Relaxed structures from a DFT study of Zn on Zr's site in ZrN (Fm-3m)

They can include metastable forms and reference structures, such as a clean host or a free molecule. Learned potentials proposed many of the starting structures, and made any amorphous part.

A periodic cell (N64ZnZr63), relaxed in PBEsol:
128
Lattice="0 9.1045 9.1045 9.1045 0 9.1045 9.1045 9.1045 0" pbc="T T T"
N 2.276 2.28 2.278
Zr 4.549 2.297 2.252
N 4.55 4.554 2.27
Zr 6.85 4.556 2.294
N 6.824 6.827 2.278
Zr 6.86 9.106 2.282
N 9.103 9.106 2.268
Zr 11.344 9.106 2.283
N 9.102 6.839 4.544
Zr 6.808 6.853 4.549
Zr 11.397 6.853 4.549
N 6.834 9.106 4.541
N 11.371 9.106 4.541
Zr 6.808 11.359 4.549
N 9.102 11.373 4.544
Zr 11.397 11.359 4.549
Zr 4.549 0.002 4.551
N 4.55 2.272 4.552
Zr 6.808 2.255 4.554
N 2.269 4.554 4.551
Zr 4.55 4.554 4.55
N 6.832 4.554 4.551
Zr 9.103 4.554 4.552
N 4.55 6.836 4.551
Zr 9.104 9.106 4.592
N 6.824 2.28 6.826
N 9.102 4.542 6.836
N 4.55 4.554 6.833
Zr 6.85 4.552 6.808
Zr 11.356 4.552 6.809
N 2.276 6.827 6.826
N 6.82 6.823 6.821
Zr 9.102 6.805 6.848
N 11.386 6.823 6.821
N 4.542 9.106 6.837
Zr 6.845 9.106 6.805
N 9.102 9.106 6.841
Zr 11.358 9.106 6.804
N 13.662 9.106 6.837
N 6.82 11.389 6.821
Zr 9.101 11.406 6.848
N 11.386 11.389 6.821
N 9.102 13.67 6.836
Zr 11.355 13.661 6.809
Zr 4.554 2.296 6.851
Zr 9.101 2.284 6.863
Zr 4.549 6.811 6.851
Zr 13.658 6.811 6.851
Zr 4.549 11.401 6.851
Zr 9.101 15.928 6.863
N 9.102 2.268 9.104
N 6.835 4.546 9.104
N 11.369 4.546 9.104
Zr 4.549 4.554 9.104
Zr 9.103 4.593 9.104
Zr 13.654 4.554 9.104
N 4.539 6.838 9.103
Zr 6.802 6.849 9.104
N 9.102 6.843 9.105
Zr 11.401 6.849 9.103
N 13.665 6.838 9.103
Zr 2.28 6.864 9.104
Zr 15.924 6.864 9.104
N 2.264 9.106 9.104
Zr 4.588 9.106 9.104
N 6.839 9.106 9.104
Zr 9.103 9.106 9.104
N 11.366 9.106 9.104
Zr 13.613 9.106 9.104
N 15.938 9.106 9.104
Zn 18.205 9.105 9.107
Zr 2.28 11.348 9.104
Zr 15.925 11.348 9.104
N 4.538 11.374 9.104
Zr 6.802 11.362 9.104
N 9.102 11.369 9.104
Zr 11.401 11.363 9.104
N 13.666 11.374 9.103
Zr 9.103 13.618 9.104
N 6.835 13.666 9.104
N 11.37 13.666 9.104
N 9.102 15.943 9.104
Zr 9.101 2.283 11.346
Zr 9.101 15.928 11.345
N 9.102 4.542 11.372
Zr 6.85 4.552 11.399
Zr 11.355 4.552 11.399
Zr 4.549 6.811 11.356
N 6.82 6.823 11.387
Zr 9.102 6.806 11.361
N 11.386 6.823 11.387
Zr 13.658 6.811 11.356
N 4.542 9.106 11.371
Zr 6.845 9.106 11.404
N 9.102 9.106 11.367
Zr 11.358 9.106 11.405
N 13.662 9.106 11.371
N 6.82 11.389 11.387
Zr 9.102 11.405 11.361
N 11.386 11.389 11.387
Zr 13.658 11.401 11.356
N 15.928 11.385 11.383
N 9.102 13.669 11.372
Zr 11.355 13.661 11.398
N 13.655 13.658 11.374
N 11.381 15.932 11.383
Zr 9.104 9.106 13.617
Zr 9.103 4.554 13.656
N 9.102 6.839 13.665
Zr 6.808 6.853 13.658
Zr 11.397 6.853 13.658
N 6.834 9.106 13.667
N 11.371 9.106 13.667
Zr 13.654 9.106 13.656
N 9.102 11.373 13.665
Zr 11.397 11.359 13.658
N 13.655 11.377 13.656
N 11.373 13.658 13.656
Zr 13.654 13.659 13.655
N 15.937 13.658 13.656
N 13.655 15.94 13.656
Zr 6.861 9.106 15.926
N 9.103 9.106 15.942
Zr 11.344 9.106 15.926
N 11.381 11.384 15.93
N 13.655 13.658 15.938
Zr 15.954 13.661 15.913
N 15.928 15.932 15.93
